* hydroxylated α-Al2O3(0001) slab carrying 15.3 bridging OH groups per square nanometer of surface, Al atom (in C4H13AlNO; bonded to H, O and N, and to 3 O of the surface) of the adsorbed product of the step O-AlH2(NEtMe2)* + H2O → O-AlH(OH)(NEtMe2)* + H2 (earlier: AlH3(NEtMe2) binds at O-H and loses H as H2), at a coverage of 0.73/nm²: r2SCAN+rVV10 (remark: the product may have lower forms) d_Al-H 1.65 Å, d_Al-O 1.85 Å, d_Al-N 2.20 Å, minimum adsorbate–substrate bond length d(Al–O) 1.86 Å, max. Al-O bond length (adsorbate-substrate) 2.10 Å, Δz above the uppermost heavy atom of the adsorbate-free surface 1.4 Å